DFT results

Ru₂ZnO₆ (P4₂/mnm) was studied in r2SCAN + spin-orbit coupling, where its magnetic anisotropy constant K equals -2.60 MJ/m³ and its magnetocrystalline anisotropy energy equals -0.77 meV per magnetic atom. Within r2SCAN + spin-orbit coupling, C₁₂H₁₂GdNaO₁₂ (C222₁) is found to have a magnetic anisotropy constant K of 0.015 MJ/m³ and a magnetocrystalline anisotropy energy of 0.036 meV per magnetic atom. SnNiCoTi (F4̄3m) was studied in r2SCAN + spin-orbit coupling, where its magnetic anisotropy constant K equals -0.068 MJ/m³ and its magnetocrystalline anisotropy energy equals -0.024 meV per magnetic atom. Within r2SCAN + spin-orbit coupling, FeZr₆Sb₂ (P6̄2m) is found to have a magnetic anisotropy constant K of 0.061 MJ/m³ and a magnetocrystalline anisotropy energy of 0.073 meV per magnetic atom. Co₃MnHf₄ (Pmmm) was studied in r2SCAN + spin-orbit coupling, where its magnetic anisotropy constant K equals 0.29 MJ/m³ and its magnetocrystalline anisotropy energy equals 0.076 meV per magnetic atom. Within r2SCAN + spin-orbit coupling, GdCuOSe (P4/nmm) is found to have a magnetic anisotropy constant K of -0.33 MJ/m³ and a magnetocrystalline anisotropy energy of -0.14 meV per magnetic atom. ZnCoMg₄ (I4/mcm) was studied in r2SCAN + spin-orbit coupling, where its magnetic anisotropy constant K equals -0.21 MJ/m³ and its magnetocrystalline anisotropy energy equals -0.15 meV per magnetic atom. Within r2SCAN + spin-orbit coupling, FeNbHf₂ (P4/mmm) is found to have a magnetic anisotropy constant K of 1.00 MJ/m³ and a magnetocrystalline anisotropy energy of 0.45 meV per magnetic atom. MnNiP (Pnma) was studied in r2SCAN + spin-orbit coupling, where its magnetic anisotropy constant K equals 0.0083 MJ/m³ and its magnetocrystalline anisotropy energy equals 0.0019 meV per magnetic atom. Within r2SCAN + spin-orbit coupling, Y2FeIr2 (Immm) is found to have a magnetic anisotropy constant K of 4.44 MJ/m³ and a magnetocrystalline anisotropy energy of 2.7 meV per magnetic atom. Experimentally, Fe0.3Co0.7 (alloy) has a magnetic anisotropy constant of -0.0433 MJ/m³ (293 K, K1). Co₇Fe₃ (C2/m) was studied in r2SCAN + spin-orbit coupling, where its magnetic anisotropy constant K equals 0.17 MJ/m³, its magnetocrystalline anisotropy energy equals 0.012 meV per magnetic atom, its anisotropy field equals 0.19 T, its magnetic hardness parameter √(K/(μ₀M_s²)) equals 0.20 and its theoretical maximum energy product equals 317 kJ/m³. Within r2SCAN + spin-orbit coupling, In₂MnTi₆ (P6̄2m) is found to have a magnetic anisotropy constant K of 0.085 MJ/m³ and a magnetocrystalline anisotropy energy of 0.086 meV per magnetic atom.